crystal  space group  system  theory  remark  result
[Rh(C$_{6}$H$_{5}$N$_{3}$)(H$_{2}$O)$_{5}$]3+ cation in aqueous media  -  octahedral, singlet, ligand bound by 1 ring N, protonated at ring N; ligand, in any protonation state: benzotriazole  ωB97M-V/SMD//B3LYP-D4 with no outer waters  -  partial charge on Rh from IAO population analysis 1.40 e; intrinsic atomic orbital charge on the benzotriazole ligand 0.38 e; mean net charge per inner-sphere water molecule in the intrinsic atomic orbital basis 0.24 e; net atomic charge of the most positive H from IAO population analysis 0.457 e
amorphous In-Zn oxide (In:Zn = 1:1)  -  In atom (bonded to 5 O; 3.68 Å from the defect) at interstitial H (charge +1; as a hydroxyl; nearest metals In at 2.6 Å, Zn at 2.6 Å, In at 2.6 Å, In at 2.7 Å and In at 3.2 Å)  r2SCAN meta-GGA  not checked against measurements; a learned potential made the glass; without the cell's charged background, about 0.2 eV higher per unit of positive charge; with the core hole its sign may differ  In 1s binding energy shift in the initial-state approximation, relative to the In mean in the pristine film 0.17 eV; In 1s binding energy shift without final-state effects, relative to the same atom in the absence of the defect -0.18 eV
beta-Ga$_{2}$O$_{3}$  C2/m  hafnium atom occupying a gallium lattice site neighboring a lithium atom occupying a gallium lattice site, in its lowest form at each charge  HSEsol  not checked against measurements  defect relaxation volume in charge state +1 at E$_{F}$ = E$_{VBM}$ 10.0 Å^3; relaxation volume in charge state +1 with the Fermi level at the conduction band minimum 17.1 Å^3
amorphous In-Ga-Zn-O (In:Ga:Zn = 1:4:1)  -  Ga atom (neighbours O at 1.82, 1.86, 1.87 and 1.91 Å; nearest metal In at 3.16 Å; 2.28 Å from the defect) at an O vacancy (charge +2; the missing O was bonded to 2 Ga and 1 Zn; nearest metals Zn at 2.0 Å, Ga at 2.3 Å, Ga at 2.6 Å, In at 3.0 Å and Ga at 3.7 Å)  HSE06 on r2SCAN geometries  such values missed their lab check; a learned potential made the glass; includes a lasting rearrangement of the glass  ⁷¹Ga quadrupole coupling constant (C_Q) 11.6 MHz; η$_{Q}$ 0.30
zinc-blende GaAs  F-43m  Pt on Ga's site, charge -2, spin 1/2, about Cs symmetry, nucleus: Ga with 4 As at 2.42 to 2.47 Å, 3.89 Å from the atom with the most spin  DD-PBE0 on HSE06 geometries  -  Voronoi spin population of the atom 0.019 electrons
surface step SiH$_{2}$Cl$_{2}$* → SiH$_{2}$Cl* + Cl* on the Ni termination of δ-Ni$_{2}$Si(100) (cell axes b < a < c) covered beforehand with 2.9 PF$_{3}$ per nm²  -  1.05 nm² cell  harmonic transition-state theory on rev-vdW-DF2  this method missed its lab check on clean surfaces' barriers; the layer rearranges into a higher form than its reference, and a lower one may exist; it may split as it lands; the barrier may be too low, as DFT didn't follow the whole path  log10 k$_{f}$(200 °C) in s⁻¹ 6.9; log10 k$_{f}$(300 °C) in s⁻¹ 7.9; log10 k$_{f}$(400 °C) in s⁻¹ 8.7
a-GeS$_{2}$  -  one CO2 molecule, at one cell's lowest site, centred 3.14 Å from the nearest atom of the undisturbed glass, closest contact O to S 3.13 Å  PBE0-D3(BJ) on r2SCAN+rVV10 geometries  not checked against measurements; a learned potential made the glass  dissolution energy (referenced to the free gas, negative if favorable) -0.40 eV
Al$_{2}$O$_{3}$/SiO$_{2}$ (IL)/Si(001)  -  O atom (bonded to 2 Si at 1.63 to 1.66 Å with an angle of 133°; 3.6 Å from the defect's centre; 0.8 Å into the amorphous SiO2 from the Si/SiO2 interface at the channel's upper face) at a Si dangling bond (backed by three Si) (charge 0; spin moment 1 μB; 0.5 Å into the Si from the Si/SiO2 interface at the channel's upper face) in a stack  r2SCAN ΔSCF on HSE06 geometries  atoms' shifts narrowly missed their lab check; one small model of the interface; the mean of any spin-split line  ΔBE (O 1s, same atom, with defect minus without) -0.01 eV